Cr migration by the vacancy mechanism in MoSi2 in I4/mmm (on Mo's site, paired with a vacancy of Mo, rich limits set by the pure elements or spontaneous vacancies, ignoring other compounds) was studied in PBEsol on r2SCAN geometries (remark: the same calculation in r2SCAN missed its lab check; may not be converged with the cell's size; an upper bound; diffusion in real samples may be far faster), where its activation energy of diffusion with equilibrium vacancies (Mo-rich) equals 10.04 eV and its activation energy of diffusion with equilibrium vacancies (Si-rich) equals 8.24 eV.
A C atom (bonded to 3 H and N; one of 6 alike) of intact adsorbed HfCp(NMe2)3 on clean W(110) surface (surface concentration Γ = 0.88 nm⁻²) was studied in r2SCAN on r2SCAN+rVV10 geometries (remark: partly dissociated, with a bond stretched by over 18%; the hole is probably overscreened in this small cell; a charge-transfer final state, so the main line may lie higher), where its adsorbate's gain of Bader electrons with the core hole (which overstates the charge transfer) equals 0.71.
Within optB88-vdW//rev-vdW-DF2, Ru(acac)3 adsorbed on Ru(10-15) precovered with 5.9 O per nm² (1.69 nm² cell, acac: acetylacetonate) (remark: the same calculation in rev-vdW-DF2 missed its lab check on clean surfaces; the layer rearranges into a higher form than its reference, and a lower one may exist; the search may have missed a lower arrangement of the layer) is found to have an adsorption energy (negative if bound) of -3.45 eV and a change in adsorption energy from the clean surface (positive if weaker) of 2.18 eV.
Within r2SCAN with semicore states, an O atom (bonded to 3 Ga at 1.83 to 1.87 Å) in amorphous In-Ga oxide (In:Ga = 1:5) (defect-free, quenched sample 4) (remark: such values missed their lab check; a learned potential made the glass) is found to have a quadrupole coupling C_Q of ¹⁷O of 5.58 MHz.
A P atom (bonded to 3 Cl, and to Ir of the surface) of intact adsorbed PCl3 on (111) surface of iridium with 25% of its fcc hollows occupied by oxygen in a 2×2 superstructure (surface concentration Γ = 0.98 nm⁻²) was studied in RPBE ΔSCF on r2SCAN+rVV10 geometries (remark: not checked against measurements; at best metastable, as a reacted form is lower), where its core-level P 2p3/2 binding-energy shift (relative to P bonded to 3 Cl in gaseous PCl3, after adding the adsorbate-free surface's work function) equals -1.94 eV.
Within HSE06-D3(BJ)//r2SCAN+rVV10, the reaction O-H* + SiMe2Cl2 → O-SiMe2Cl* + HCl (first ligand exchange) on a-SiO2 slab with a surface OH concentration of 4.1 per nm² (A_cell = 1.45 nm²) (remark: r2SCAN+rVV10 missed its lab check on barriers; one patch of a glass that a learned potential made) is found to have an activation barrier (from the adsorbed state) of 1.46 eV, a transition-state energy (relative to the separated reactants) of 0.52 eV, a reverse barrier (from the adsorbed products) of 1.22 eV and an overall barrier (largest rise from any state to a later one, desorption included) of 1.46 eV.
Within DFT-HSE06, an O vacancy with added H near the interface of GeO2 on Ge(001) (0.4 Å into the amorphous GeO2 from interface 1) (remark: one site in one model; not checked against measurements) is found to have a binding energy (positive if bound) relative to a free H atom (charge +1 before and after) of 3.09 eV and a binding energy (positive if bound) relative to a free H atom (Fermi level at the VBM of Ge) of 2.67 eV.
Within r2SCAN on r2SCAN+rVV10 geometries, reacted Pt(MeCp)Me3 (split into C8H13Pt (on Ta) and CH3 (on Ta)) on clean Ta(110) surface (surface concentration Γ = 0.81 nm⁻²) (remark: other products may be lower) is found to have a work function with the adsorbate of 3.91 eV.
Within PBE0-D3(BJ) on r2SCAN+rVV10 geometries, the reaction In-O + HCl → In-Cl + H-O of one molecule with one In-O bond in a-In2O3 (minimum encountered when sampling such bonds) (remark: the same calculation in r2SCAN+rVV10 missed its lab check on reaction energies; a learned potential made the glass; the search is unsure in glasses with a metal; the attacked bond doesn't fully break) is found to have a reaction energy (from the free gas and the empty glass, negative if favourable) of -0.81 eV.
solid Ta(C8H16N2)(C5Me5)(NHtBu) (C8H16N2 has SMILES C=C([N-]C(C)C)[N-]C(C)C) (molecular solid, P21/c, 4 f.u. per primitive cell) was studied in rev-vdW-DF2 (remark: this method missed its lab check on differences between like compounds; this functional's sublimation energies depend on the pseudopotentials), where its static sublimation energy (no vibrations) equals 132.8 kJ/mol, its sublimation enthalpy at 298 K (estimated as the static energy minus 2RT) equals 127.8 kJ/mol, its energy to separate the crystal into unrelaxed molecules equals 138.6 kJ/mol and its energy change of a free molecule on relaxing from its shape in the crystal equals -5.8 kJ/mol.
The chlorine–selenium complex (Cl_i–Se_Si) in diamond cubic elemental silicon (ground-state configuration in each charge state) was studied in DD-r2SCAN, where its relaxation volume (charge 0) equals 22.0 Å³, its slope of the formation energy with tensile biaxial strain in the (001) plane (charge 0, minimum over orientations) equals -194 meV/%, its slope of the formation energy with tensile biaxial strain in the (001) plane (charge 0, maximum over orientations) equals -162 meV/%, its slope of the formation energy with tensile strain under uniaxial stress along [110] (charge 0, minimum over orientations) equals -196 meV/% and its slope of the formation energy with tensile strain under uniaxial stress along [110] (charge 0, maximum over orientations) equals 15 meV/%.
Within DFT-r2SCAN, an O atom (bonded to 2 Ga and 1 Zn; 2.91 Å from the defect) at an O vacancy holding one H (charge -1; as H on metal; the missing O was bonded to 2 In and 2 Zn; nearest metals Zn at 1.7 Å, In at 1.8 Å, Zn at 2.0 Å, In at 2.4 Å and In at 3.5 Å) in amorphous In-Ga-Zn oxide (In:Ga:Zn = 2:1:3) (remark: such values missed their lab check; a learned potential made the glass; it may ionize in a larger cell; metals trap two of the electrons, and in HSE06 such forms are almost never as stable as charge +1) is found to have a quadrupole coupling C_Q of ¹⁷O of 4.64 MHz and a field-gradient asymmetry η of 0.37.